Computed values

With HSE06 on r2SCAN geometries, we obtain for an O atom (bonded to 3 In at 2.05 to 2.06 Å) in amorphous In-Ga-Zn oxide (In:Ga:Zn = 4:1:1) (defect-free, quenched sample 5) (remark: such values missed their lab check; a learned potential made the glass) a ¹⁷O NMR quadrupolar coupling parameter C_Q of 5.56 MHz.

With rev-vdW-DF2, we obtain for the bond-breaking step CH₃OH* → CH₃O* + H* on bromine-precovered molybdenum (321), 6.3 Br nm⁻² (1.11 nm² of surface per periodic cell) (remark: not checked against measurements) a Δ_rE for separately adsorbed species of -1.37 eV.

Calculations on the Be(Ga)-V(Ga) associate in wurtzite gallium mononitride (net spin moment: 1 μB for charge +1, 0 μB for charge 0, metastable defect configuration for charge 0) with HISS (remark: the same atoms are lower as another defect; this method missed its lab check) yield a (+/0) defect level above the top of the valence band of 2.19 eV and a (+/0) defect level below the bottom of the conduction band of 1.87 eV.

Calculations on the reaction S-H* + AlMe3 → S-AlMe2* + CH4 (first ligand exchange) on Ge(100)-(2×1) with one SH and one H per dimer, all SH on the same side of the dimer row (cell cross-section 1.28 nm² parallel to the surface) with RPBE//r2SCAN+rVV10 (remark: not checked against measurements) yield an adsorption energy before reaction (negative if bound) of 0.10 eV, an energy of reaction between isolated reactants and isolated products of -1.55 eV, an E_rxn at the most stable site found (separated products vs. separated reactants) of -1.62 eV, a reaction energy from separated reactants to adsorbed products, before desorption of -1.47 eV and an energy of desorption of the gaseous product of -0.09 eV.

With PBEsol, we obtain for the band of the bend of OH bonded to Ga and In (the highest in wavenumber of 4 such; one mode per cell) at the reacting site after the step O-H* + WF6 → O-WF5* + HF on a-InGaZnO₄ (6.9 OH/nm²) (cell covering 1.2 square nanometres) (remark: such values missed their lab check in r2SCAN+rVV10; one small patch, and a learned potential made the glass; the product may have lower forms) a band position (harmonic approximation) of 1128 1/cm.

With r2SCAN on HSE06 geometries, we obtain for the S(O)-Sr(Hf) associate in monoclinic hafnium(IV) oxide (charge +1, spin 1/2, on the O site with 3 Hf at a mean 2.08 Å, about C1 symmetry, nucleus: S with 2 O at 1.66 to 2.03 Å, 3 Hf at 2.49 to 3.31 Å and 1 Sr at 2.74 Å, part of the defect and with the most spin) (remark: this charge is never the stable one; the isotropic part lacks core polarization) a ³³S hfcc a_iso of 223 MHz and an anisotropic ³³S hyperfine parameter b (A∥ = a + 2b) of 49.3 MHz.

Calculations on iron monoaluminide (FeAl) in No. 221 with RPBE yield a cell parameter a of 2.890 Å. Experiment gives it a = 2.895 Å (cubic, cP2).

Calculations on Cr migration by the interstitial mechanism in Ta in P42/mnm with r2SCAN (remark: not checked against measurements) yield a solution energy at the highest saddle point, relative to bulk Cr of 4.01 eV.

Calculations on a Si atom (in C6H15O6Si; bonded to 3 O, and to O of the surface) of the adsorbed product of the step O-Si(OEt)3* + O3 → O-Si(OEt)2(OCHMe-OOOH)* (earlier: Si(OEt)4 binds at O-H and loses OEt as EtOH) on α-cristobalite SiO2(101) with 4.9 single silanols per nm² (coverage 0.61 per nm²) with r2SCAN ΔSCF on r2SCAN+rVV10 geometries (remark: not checked against measurements; the product may have lower forms) yield a core-level Si 2p3/2 binding-energy shift (relative to Si bonded to 4 O in gaseous Si(OEt)4) of 1.18 eV, an initial-state part of the Si 2p3/2 shift (relative to Si bonded to 4 O in gaseous Si(OEt)4) of 1.78 eV and a final-state (screening) part of the Si 2p3/2 shift (relative to Si bonded to 4 O in gaseous Si(OEt)4) of -0.60 eV.

Calculations on a single silver adatom at an A-type step, with its square microfacet, on Pd(111) with PBEsol yield an energy change for attachment to the step from the lower terrace, relative to the terrace site of -0.672 eV.

With HSE06, we obtain for substitutional carbon (C_O) with additional hydrogen near the a-Al₂O₃/a-InGaZnO₄ heterointerface (z = 0.1 Å into amorphous InGaZnO₄, with z = 0 at interface 2) (remark: one site in one model; includes a wider rearrangement of the stack; an unsure charge correction; its depth differs with its charge; the defect moves or rebonds away from this site; not checked against measurements) a H binding energy relative to interstitial H 4.7 Å into a-InGaZnO₄, positive if bound, E_F at the CBM of a-InGaZnO₄ of -0.26 eV.

Calculations on the V(O)-Hᵢ associate in zirconium(IV) silicate (ZrSiO₄) in No. 141 (charge -2, spin 1/2, about C1 symmetry, nucleus: Si with 4 O at 1.59 to 1.64 Å, 3.23 Å from the atom with the most spin) with HSE06 (remark: the isotropic part lacks core polarization) yield an isotropic ²⁹Si hyperfine parameter A_iso of -10.6 MHz and a ²⁹Si anisotropic hyperfine parameter b (with A∥ = a + 2b) of -0.85 MHz.

With r2SCAN+rVV10, we obtain for the band of the skeletal bend at N bonded to two C, Hf and Ir (mixed with the skeletal bend at Hf bonded to three Ir and three N; the lower in wavenumber of 2 such; 2 modes per cell) at the reacting site after the step Hf(NMe2)4 → Hf(NMe2)3* + NMe2* on adsorbate-free Ir(111) (cell covering 1.0 square nanometres) (remark: not checked against measurements; the product may have lower forms) an IR band intensity per simulation cell (electric field along the surface normal) of 2.4 km/mol.

With r2SCAN, we obtain for Ag segregant at the Σ3 (111)[1-10] STGB in bcc W (solute on the W site 2.0 Å away from the interface plane, boundary area of 0.70 nm² per solute atom) (remark: this method missed its lab check) a segregation energy ΔE_seg from a bulk W substitutional site (negative if bound) of -1.09 eV.

Calculations on the recoil ejection of Mg from the surface of initially bare MgO(100), then modified (O replaced by 2 Cl: 2.8 per nm²) (kick along the outward normal to the Mg atom, which has 1 Mg-O and 3 Mg-Cl bonds to the surface and lies 0.40 Å below the highest atom, 1.41 nm² cell at 0 K, one trajectory after a recoil of 11.14 eV) with r2SCAN molecular dynamics yield a peak pull-back force F_max(Mg) of 4.21 eV/Å, an upward shift of the magnesium atom where the force is largest of 2.06 Å, a zenith angle of the direction of travel as the ejected Mg clears the surface of 12 deg, a lateral KE of the ejected Mg as it comes clear of 0.04 eV, a substrate kinetic energy as the magnesium atom escapes from the surface of 0.88 eV and a maximum displacement magnitude among slab atoms when the Mg recoil has just cleared the surface of 0.99 Å.

With r2SCAN, we obtain for an interstitial Ca solute atom in amorphous Si:H with c_H = 10 at.% (in the 0 charge state, mean over the most stable site of each cell) (remark: a learned potential made the glass) a net spin magnetization of 0.0 μB.

Calculations on a freestanding nanowire (growth direction [111], diameter 1.32 nm) of cobalt monosilicide (CoSi) in No. 198 (longitudinal transport at 300 K, one 98-atom Co₄₉Si₄₉ unit per period) with PBEsol on rescaled r2SCAN geometries (remark: not checked against measurements) yield a G_ball of 3.32 G₀, a G_ballistic/A of 0.189 ×10¹⁵ S/m², a ballistic conductance per unit area relative to bulk of 2.43, a conductivity ratio σ/σ_bulk assuming equal, constant relaxation times of 1.85 and a percentage of ballistic conductance carried by majority-spin electrons of 61 %.

With r2SCAN+rVV10, we obtain for a shorted capacitor of wurtzite AlN (0001) on Pt(111) and under Ti-ended TiN(111) (8 cation planes thick, fcc Pt and rock-salt TiN strained to fit the film, abrupt single-domain model) (remark: not checked against measurements; an electrode reconstructed) a change in mean electron barrier of both interfaces on polarization reversal (P_up − P_down) of 0.19 eV, an energy asymmetry between the polar states, E(P_up) − E(P_down) of 3.23 J m⁻² and a top electrode (TE) bias at which neither polarisation direction is energetically favoured (first-order approximation) of -1.19 V.

Calculations on an Auᵢ center in zinc-blende cadmium(II) telluride with HSE06 yield a nearest-neighbour Au–Te distance, charge state +1 of 2.77 Å.

With r2SCAN, we obtain for columbium (Nb) in No. 229 (pure shear stress on the (110) plane in the [001] direction) (remark: the structure may change to another form before the highest stress) a Cauchy shear stress at 3% shear strain of 0.14 GPa, a Cauchy shear stress at 3.5% shear strain of 0.11 GPa, a Cauchy shear stress at 7% shear strain of 0.76 GPa, a Cauchy shear stress at 10.5% shear strain of 1.97 GPa, a Cauchy shear stress at 14% shear strain of 3.33 GPa and a Cauchy shear stress at 17.5% shear strain of 4.83 GPa.

Calculations on the reaction Hf* + 4 F* + 4 HNMe2(g) → Hf vacancy + Hf(NMe2)4(g) + 4 HF(g) at a top Hf atom (originally bonded to 6 F) on amorphous HfOF2 (1.39 nm² cell) with rev-vdW-DF2//r2SCAN+rVV10 (remark: r2SCAN+rVV10 missed its lab check on which materials etch; one site of one small amorphous model) yield an overall reaction energy per atom removed of 6.81 eV.

With DD-r2SCAN, we obtain for Rh on Sn's site in rutile SnO2 in P42/mnm (net spin 2 μB at charge +1 and 1 μB at charge 0) (remark: such values missed their lab check) a photon energy of vertical emission on electron capture at charge +1, if radiative of 1.96 eV, an E_abs for electron photoemission to the conduction band from q = 0 (vertical) of 3.30 eV, a vertical photoluminescence energy for hole capture at charge 0 of 0.69 eV and a Franck-Condon photoionization energy for hole release from charge +1 of 2.03 eV.

Calculations on an ordered monolayer of the phosphonic acid C6H6F9O3P (R-PO(OH)2 → RPO3H* + ½ H2, R = 1H,1H,2H,2H-perfluorohexyl) on bare Ru(0001) substrate (3.17 molecules/nm², 2 per cell) with rev-vdW-DF2 (remark: not checked against measurements) yield an energy of reaction per attached molecule starting from the unfunctionalised substrate and the gas (negative if downhill) of -2.42 eV, a monolayer formation energy per unit area from the uncoated surface and the gas (negative if favourable) of -7.7 eV/nm² and a work function Φ of the uncoated substrate of 5.33 eV.

With G0W0@ωB97X-D3(BJ)//ωB97X-D3(BJ), we obtain for gaseous [InI3]2 (name: indium triiodide dimer) (remark: not checked against measurements) an ionisation energy of occupied level 2, counted from the highest, degenerate levels grouped of 9.8 eV, an ionisation energy of occupied level 3, counted from the highest, degenerate levels grouped of 10.1 eV, an ionisation energy of occupied level 4, counted from the highest, degenerate levels grouped of 10.3 eV, an ionisation energy of occupied level 5, counted from the highest, degenerate levels grouped of 10.7 eV, an ionisation energy of occupied level 6, counted from the highest, degenerate levels grouped of 10.8 eV and an ionisation energy of occupied level 7, counted from the highest, degenerate levels grouped of 11.2 eV.